r2SCAN meta-GGA run on HgMnSe₂(11-20) surface (R-3m), 6.7 Å slab finished: E_vac − EF = 5.19 eV
r2SCAN+rVV10 run on Se₃V₂ (Cm), point defect Ti_V (site 2 of 3), 1 of 12 replaced (remark: doubtful: the cells may be in different spin or electronic states, so their differences needn't come from the stated change) finished: substitution energy E_sub = -5.55 eV
Stillinger-Weber (force field) run on Zn5SSe2Te2 (I-4m2) finished: B0 = 81 GPa
PBE0 run on CaCs₂S₂Se₂Zn₂ (C2/m) finished: Debye temperature from elastic wave velocities = 213.9 K
HSE06 hybrid DFT run on Ag₅Au₃PdSn₃ (P3m1), point defect Cu_Pd, 1 of 4 replaced finished: substitution energy E_sub = 0.98 eV
r2SCAN meta-GGA run on aluminum (I4/mmm), point defect Cd_Al, 1 of 36 replaced finished: substitution energy E_sub = 0.75 eV
r2SCAN meta-GGA run on Al₃Ga₂InP₄Sb₂ (P1) finished: calculated bandgap energy = 1.31 eV
PET-OMat-S (machine-learned potential) run on Heusler AlCo₂Ta finished: volume = 13.1 Å³ per atom
rev-vdW-DF2 run on S₅Se₃VW₃ (Pm), neutral point defect v_Se (site 1 of 3), vs. pure elements, 24 atoms/cell (remark: doubtful: it includes the strain energy of another functional's geometry) finished: defect formation enthalpy ΔHf = 2.95 eV
r2SCAN+rVV10 run on CoGa₄RuSc₃ (P3), point defect Al_Ga (4-fold site), 1 of 12 replaced finished: near-Fermi-level density of states (DOS, window half-width ≈ 0.4 eV) = 0.513 states/eV per atom
r2SCAN+D3(BJ)-ATM run on As₃GeInZn (Cm) finished: volume = 24.2 Å³ per atom
MS1 run on calcium zirconate(11-20) surface (R3c), 11.3 Å slab finished: conduction band minimum below the vacuum level = 1.71 eV